PBEsol run on CeNF [No. 166], shear strain of +1.8% between the [1-100] and [0001] directions (remark: doubtful) finished: conduction-band effective mass = 6.28 m_0
LMBJ run on ordered HgGa0.5Al0.5Cl2 [No. 8] finished: conduction-band effective mass = 0.65 m_0
TASK run on cinnabar-type mercuric telluride finished: conduction-band effective mass = 0.30 m_0; vs expt.: HgTe (phase not stated): electron mass 0.03 m_e (weighted average over directions)
PBEsol run on X2-Y2SiO5 [C2/c], -1% biaxial strain in the (001) plane finished: conduction-band effective mass = 0.55 m_0